DFT results

| Crystal | Symmetry | System | Method | Energy difference ΔE with respect to the unstrained lattice [meV atom⁻¹] | Mean in-plane stress (negative in compression) [GPa] |
|---|---|---|---|---|---|
| YBi3O4Se2 | Amm2 | under biaxial strain of -1% in the (001) plane | PBEsol | 2.431 | -2.212 |
| In2Ga3As4Sb | R3m | (0001) plane strained biaxially by +2%, remaining dimensions unchanged | HSE06 | 8.910 | 2.589 |